First-principles data

LiGaSb2 (space group Pca21) by r2SCAN+rVV10 -> compression modulus 41 GPa
trigonal ZrSc3H4S2 (space group P3m1, trigonal) by DFT-PBEsol -> compression modulus 115 GPa
Te2Se4 (space group P-1) by r2SCAN+rVV10 -> compression modulus 16 GPa
monoclinic W2HgSmO8 (space group P21/c, monoclinic) by r2SCAN+rVV10 -> compression modulus 37 GPa
NiAs-type barium oxide by DFT-r2SCAN -> compression modulus 75 GPa; vs lab value: BaO (NaCl type, Fm-3m): bulk modulus 69 GPa
Cu13Mg6Co3RhSb3O26 (space group C2) by r2SCAN+U -> compression modulus 147 GPa
rhombohedral VNaO2 (space group R-3m, rhombohedral) by DFT-r2SCAN -> compression modulus 128 GPa
monoclinic V2Hf4CrCa2Si3O24 (space group C2, monoclinic) by DFT-r2SCAN -> compression modulus 109 GPa
InSn4Sb7 (space group P21/m) by r2SCAN+rVV10 -> compression modulus 43 GPa
hexagonal YCa3B8O15N (space group P63, hexagonal) by DFT-r2SCAN -> compression modulus 170 GPa
orthorhombic InSiPS (space group Pmn21, orthorhombic) by r2SCAN+rVV10 -> compression modulus 45 GPa
Ba4Au2Sn21 (space group Fmm2) by DFT-r2SCAN -> compression modulus 41 GPa
hexagonal Hg3Ag (space group P-6m2, hexagonal) by DFT (LDA) -> compression modulus 79 GPa
LiAlSiS4 (space group Pnma) by DFT-r2SCAN -> compression modulus 62 GPa
orthorhombic TaCu2RbTe4 (space group Ama2, orthorhombic) by r2SCAN+rVV10 -> compression modulus 24 GPa
orthorhombic Tm3S4 (space group Cmmm, orthorhombic) by r2SCAN+rVV10 -> compression modulus 78 GPa
tetragonal CaLiO (space group P4/nmm, tetragonal) by DFT-r2SCAN -> compression modulus 58 GPa
tetragonal Sc3CaGe4Te4 (space group P4mm, tetragonal) by r2SCAN+rVV10 -> compression modulus 58 GPa
6H-BaRuO3 (space group P63/mmc) by DFT-r2SCAN -> compression modulus 146 GPa
rhombohedral CdAs2Cl2 (space group R-3m, rhombohedral) by r2SCAN+D4 -> compression modulus 23 GPa
cubic ordered CdTe0.875Se0.125 (space group F-43m, cubic) by r2SCAN+rVV10 -> compression modulus 44 GPa
monoclinic Ga2Pd2O7 (space group C2/m, monoclinic) by DFT-r2SCAN -> compression modulus 73 GPa
Sn6SiO8 (space group F-43m) by DFT-r2SCAN -> compression modulus 42 GPa
cubic Y6Sr2SbSe7 (space group Fm-3m, cubic) by DFT-PBEsol -> compression modulus 72 GPa
monoclinic Ti2GaNi4Li5O12 (space group C2, monoclinic) by DFT-r2SCAN -> compression modulus 160 GPa
rhombohedral CrCoO3 (space group R3c, rhombohedral) by DFT-r2SCAN -> compression modulus 253 GPa
tetragonal Ga3Mo2Ta7 (space group P42/mmc, tetragonal) by DFT-r2SCAN -> compression modulus 199 GPa
rhombohedral Y5C3 (space group R-3m, rhombohedral) by DFT-r2SCAN -> compression modulus 62 GPa
rhombohedral HfScN2 (space group R-3m, rhombohedral) by DFT-r2SCAN -> compression modulus 244 GPa
orthorhombic aluminum sulfide (space group Imm2, orthorhombic) by DFT-r2SCAN -> compression modulus 35 GPa
rhombohedral Be3LiNOF8 (space group R3, rhombohedral) by r2SCAN+D3 -> compression modulus 12 GPa
monoclinic AlLu3SrSiO9 (space group P21/c, monoclinic) by DFT-r2SCAN -> compression modulus 117 GPa